Simulation summary

r2SCAN+rVV10 run on CaMgPF (P4/nmm, #129) finished: shear modulus (Hill average) = 33.22 GPa, Young's modulus (Hill average) = 84.84 GPa, elastic constant C11 = 139.7 GPa, elastic constant C12 = 21.41 GPa, elastic constant C13 = 39.68 GPa
SCAN+rVV10 run on Mg3MnO4 (Pmmm), +1.6% biaxial strain in the (010) plane finished: magnetic moment = 0.0 μB/atom
HSE06 run on A15 Mo3Si (Pm-3n, #223) finished: density of states within about 0.2 eV of the Fermi level = 0.342 states/eV per atom
HSE06 run on Ba2SrScTi2O9 (P-3m1) finished: density of states within about 0.4 eV of the Fermi level = 0.395 states/eV per atom
GGA-PBEsol run on elpasolite Cs2KGaF6 finished: calculated smallest direct gap = 6.169 eV
r2SCAN0 run on Sr4As2ClBr (P-1, #2) finished: calculated band gap = 2.1 eV
MACE-MPA-0 (machine-learned potential) run on Ir6CoSi7 (P4/mmm) (remark: without LO-TO splitting) finished: highest zone-center phonon = 389 cm-1
B3PW91 run on Sn3Ti2SSe9 (P3m1, #156) finished: calculated smallest direct gap = 1.284 eV
MGGAC run on Sc3TiO (Pm-3m, #221) (remark: not the ground state) finished: density of states within about 0.2 eV of the Fermi level = 0.796 states/eV per atom, spin polarisation near the Fermi level = -38.45 %
TM run on Ru12Al2In (I4/m, #87) finished: calculated band gap = 0.0 eV
LDA run on Be4OsGe (F-43m, #216) finished: volume = 9 Å³/atom
GGA-PBEsol run on CoPtO3 (Cmmm, #65) finished: volume = 10 Å³/atom
HSE06+D3 run on tetradymite-type Bi2Te2Se (R-3m, #166) finished: calculated band gap = 0.6 eV [measured: band gap = 0.3 eV]
GGA-PBEsol run on Ag4NiIn3 (P2/m, #10), +3% biaxial strain in the (100) plane finished: density of states within about 0.2 eV of the Fermi level = 0.347 states/eV per atom, energy relative to the unstrained cell = 11.43 meV/atom, mean in-plane stress, positive in tension = 3.259 GPa
r²SCAN run on Ti2Co3Ga (R-3m, #166) finished: calculated band gap = 0.0 eV
rev-vdW-DF2 run on SnGe3Se2Te2 (R3m, #160), -2.25% uniaxial strain along [1-100] finished: energy relative to the unstrained cell = 2.746 meV/atom, uniaxial stress, positive in tension = -1.444 GPa